With r2SCAN with HSE06 band edges, we obtain for an O-on-S substitution (OS) in pyrite-type CdS2 (growth conditions giving the lowest defect formation energy) (remark: further charges may be stable) a formation energy ΔE_f with the Fermi level at the center of the bandgap of 1.50 eV.